Computed values

Ag5Zn6Ga (space group Immm) by DFT-r2SCAN (remark: metallic, and in good metals electrons carry most of the heat) → bulk over shear modulus 4.48, longitudinal sound speed 3.82 km/s, transverse sound speed 1.58 km/s, mean sound speed 1.79 km/s, Debye temperature 214 K, minimum lattice thermal conductivity 0.62 W/(m K)
Sc6RuPt5 (space group Cmmm) by DFT-r2SCAN (remark: metallic, and in good metals electrons carry most of the heat) → bulk over shear modulus 4.39, longitudinal sound speed 4.31 km/s, transverse sound speed 1.80 km/s, mean sound speed 2.03 km/s, Debye temperature 234 K, minimum lattice thermal conductivity 0.65 W/(m K)
Sn4Rh6La (space group P-6m2) by DFT-r2SCAN (remark: metallic, and in good metals electrons carry most of the heat) → bulk over shear modulus 2.97, longitudinal sound speed 4.76 km/s, transverse sound speed 2.29 km/s, mean sound speed 2.58 km/s, Debye temperature 291 K, minimum lattice thermal conductivity 0.74 W/(m K)
Al3Au4La2Si (space group P-4m2) by DFT-r2SCAN (remark: metallic, and in good metals electrons carry most of the heat) → bulk over shear modulus 2.40, longitudinal sound speed 4.13 km/s, transverse sound speed 2.14 km/s, mean sound speed 2.39 km/s, Debye temperature 260 K, minimum lattice thermal conductivity 0.62 W/(m K)
PtMo3V4 (space group P4/mmm) by DFT-r2SCAN (remark: metallic, and in good metals electrons carry most of the heat) → bulk over shear modulus 2.60, longitudinal sound speed 6.07 km/s, transverse sound speed 3.06 km/s, mean sound speed 3.43 km/s, Debye temperature 422 K, minimum lattice thermal conductivity 1.2 W/(m K)
Al2C3N6 (space group R-3c) by DFT-r2SCAN → bulk over shear modulus 1.93, longitudinal sound speed 8.78 km/s, transverse sound speed 4.86 km/s, mean sound speed 5.42 km/s, Debye temperature 733 K, minimum lattice thermal conductivity 2.1 W/(m K)
Sn2Zn2Ba (space group I4/mmm) by DFT-r2SCAN (remark: metallic, and in good metals electrons carry most of the heat) → bulk over shear modulus 1.88, longitudinal sound speed 3.61 km/s, transverse sound speed 2.01 km/s, mean sound speed 2.24 km/s, Debye temperature 226 K, minimum lattice thermal conductivity 0.49 W/(m K)
Ba2Zn4SnSi3 (space group P4mm) by DFT-r2SCAN (remark: metallic, and in good metals electrons carry most of the heat) → bulk over shear modulus 1.49, longitudinal sound speed 4.52 km/s, transverse sound speed 2.69 km/s, mean sound speed 2.98 km/s, Debye temperature 318 K, minimum lattice thermal conductivity 0.71 W/(m K)
Au2CuZr (space group Pmmn) by DFT-r2SCAN (remark: metallic, and in good metals electrons carry most of the heat) → bulk over shear modulus 3.67, longitudinal sound speed 3.96 km/s, transverse sound speed 1.77 km/s, mean sound speed 2.00 km/s, Debye temperature 231 K, minimum lattice thermal conductivity 0.63 W/(m K)
AuAsSe4 (space group P-1) by r2SCAN+rVV10 → bulk over shear modulus 1.95, longitudinal sound speed 2.24 km/s, transverse sound speed 1.24 km/s, mean sound speed 1.38 km/s, Debye temperature 133 K, minimum lattice thermal conductivity 0.28 W/(m K)
ZrPd2Al3 (space group P6/mmm) by DFT-r2SCAN (remark: metallic, and in good metals electrons carry most of the heat) → bulk over shear modulus 1.77, longitudinal sound speed 6.28 km/s, transverse sound speed 3.56 km/s, mean sound speed 3.96 km/s, Debye temperature 464 K, minimum lattice thermal conductivity 1.2 W/(m K)
Bi3Mg2Ba2 (space group C2/m) by r2SCAN+rVV10 → bulk over shear modulus 1.56, longitudinal sound speed 3.16 km/s, transverse sound speed 1.86 km/s, mean sound speed 2.06 km/s, Debye temperature 186 K, minimum lattice thermal conductivity 0.35 W/(m K)
CaCr3B4O12 (space group R32) by r2SCAN+U (remark: metallic, and in good metals electrons carry most of the heat) → bulk over shear modulus 2.27, longitudinal sound speed 8.80 km/s, transverse sound speed 4.64 km/s, mean sound speed 5.19 km/s, Debye temperature 726 K, minimum lattice thermal conductivity 2.2 W/(m K)
NbPt4Zn3 (space group P4/mmm) by DFT-r2SCAN (remark: metallic, and in good metals electrons carry most of the heat) → bulk over shear modulus 2.49, longitudinal sound speed 4.58 km/s, transverse sound speed 2.34 km/s, mean sound speed 2.62 km/s, Debye temperature 319 K, minimum lattice thermal conductivity 0.86 W/(m K)
UB12 (space group Fm-3m) by DFT-r2SCAN (remark: metallic, and in good metals electrons carry most of the heat) → bulk over shear modulus 1.00, longitudinal sound speed 9.61 km/s, transverse sound speed 6.29 km/s, mean sound speed 6.90 km/s, Debye temperature 1029 K, minimum lattice thermal conductivity 3.1 W/(m K); vs expt.: Debye temperature 740 K (diffraction, x-ray)
Zn2CuPt3Mg3 (space group P-62m) by DFT-r2SCAN (remark: metallic, and in good metals electrons carry most of the heat) → bulk over shear modulus 2.50, longitudinal sound speed 4.43 km/s, transverse sound speed 2.26 km/s, mean sound speed 2.54 km/s, Debye temperature 308 K, minimum lattice thermal conductivity 0.83 W/(m K)
Pt4NdGe12 (space group Im-3) by DFT-r2SCAN (remark: metallic, and in good metals electrons carry most of the heat) → bulk over shear modulus 5.46, longitudinal sound speed 4.00 km/s, transverse sound speed 1.54 km/s, mean sound speed 1.74 km/s, Debye temperature 194 K, minimum lattice thermal conductivity 0.55 W/(m K)
Mn3O10Se3 (space group C2/m) by r2SCAN+U → bulk over shear modulus 1.87, longitudinal sound speed 4.31 km/s, transverse sound speed 2.40 km/s, mean sound speed 2.68 km/s, Debye temperature 331 K, minimum lattice thermal conductivity 0.88 W/(m K)
C14H14CdN6O3S2 (space group C2/c) by r2SCAN+rVV10 → bulk over shear modulus 3.08, longitudinal sound speed 3.78 km/s, transverse sound speed 1.80 km/s, mean sound speed 2.02 km/s, Debye temperature 272 K, minimum lattice thermal conductivity 0.84 W/(m K)
In2Ag2La3 (space group C2/m) by DFT-r2SCAN (remark: metallic, and in good metals electrons carry most of the heat) → bulk over shear modulus 2.49, longitudinal sound speed 3.39 km/s, transverse sound speed 1.73 km/s, mean sound speed 1.94 km/s, Debye temperature 187 K, minimum lattice thermal conductivity 0.40 W/(m K)
Al12Ru4Y3 (space group P6_3/mmc) by DFT-r2SCAN (remark: metallic, and in good metals electrons carry most of the heat) → bulk over shear modulus 1.61, longitudinal sound speed 6.77 km/s, transverse sound speed 3.94 km/s, mean sound speed 4.37 km/s, Debye temperature 510 K, minimum lattice thermal conductivity 1.2 W/(m K)
Rh9Cr2V (space group P4/mmm) by DFT-r2SCAN (remark: metallic, and in good metals electrons carry most of the heat) → bulk over shear modulus 1.64, longitudinal sound speed 6.30 km/s, transverse sound speed 3.65 km/s, mean sound speed 4.05 km/s, Debye temperature 506 K, minimum lattice thermal conductivity 1.3 W/(m K)
IrRhBa6 (space group C2/m) by r2SCAN+rVV10 (remark: metallic, and in good metals electrons carry most of the heat) → bulk over shear modulus 1.57, longitudinal sound speed 2.23 km/s, transverse sound speed 1.31 km/s, mean sound speed 1.45 km/s, Debye temperature 120 K, minimum lattice thermal conductivity 0.21 W/(m K)
L12 Pt3Tm by DFT-r2SCAN (remark: metallic, and in good metals electrons carry most of the heat) → bulk over shear modulus 2.37, longitudinal sound speed 4.07 km/s, transverse sound speed 2.12 km/s, mean sound speed 2.37 km/s, Debye temperature 276 K, minimum lattice thermal conductivity 0.71 W/(m K)
AlMg4Sc5 (space group P4/mmm) by DFT-r2SCAN (remark: metallic, and in good metals electrons carry most of the heat) → bulk over shear modulus 1.73, longitudinal sound speed 6.20 km/s, transverse sound speed 3.54 km/s, mean sound speed 3.94 km/s, Debye temperature 416 K, minimum lattice thermal conductivity 0.93 W/(m K)
C9H10NO9Tb (space group P-1) by r2SCAN+rVV10 → bulk over shear modulus 1.62, longitudinal sound speed 3.90 km/s, transverse sound speed 2.27 km/s, mean sound speed 2.52 km/s, Debye temperature 350 K, minimum lattice thermal conductivity 1.0 W/(m K)
YLa3O6 (space group R-3) by DFT-r2SCAN → bulk over shear modulus 2.73, longitudinal sound speed 5.71 km/s, transverse sound speed 2.83 km/s, mean sound speed 3.18 km/s, Debye temperature 365 K, minimum lattice thermal conductivity 0.94 W/(m K)
Pd3Cu2Zn (space group P4/mmm) by DFT-r2SCAN (remark: metallic, and in good metals electrons carry most of the heat) → bulk over shear modulus 2.89, longitudinal sound speed 4.86 km/s, transverse sound speed 2.36 km/s, mean sound speed 2.66 km/s, Debye temperature 333 K, minimum lattice thermal conductivity 0.94 W/(m K)
Al2Zn2Sm (space group I4/mmm) by DFT-r2SCAN (remark: metallic, and in good metals electrons carry most of the heat) → bulk over shear modulus 1.54, longitudinal sound speed 5.23 km/s, transverse sound speed 3.09 km/s, mean sound speed 3.42 km/s, Debye temperature 384 K, minimum lattice thermal conductivity 0.90 W/(m K)
Au3Ag8 (space group C2/m) by DFT-r2SCAN (remark: metallic, and in good metals electrons carry most of the heat) → bulk over shear modulus 3.84, longitudinal sound speed 3.51 km/s, transverse sound speed 1.54 km/s, mean sound speed 1.74 km/s, Debye temperature 201 K, minimum lattice thermal conductivity 0.55 W/(m K)
TlTa3O12Se2 (space group P-3m1) by DFT-r2SCAN → bulk over shear modulus 2.40, longitudinal sound speed 3.85 km/s, transverse sound speed 1.99 km/s, mean sound speed 2.23 km/s, Debye temperature 269 K, minimum lattice thermal conductivity 0.71 W/(m K)
Ga4BaO7 (space group P6_3/m) by DFT-r2SCAN → bulk over shear modulus 2.13, longitudinal sound speed 6.53 km/s, transverse sound speed 3.51 km/s, mean sound speed 3.92 km/s, Debye temperature 499 K, minimum lattice thermal conductivity 1.4 W/(m K)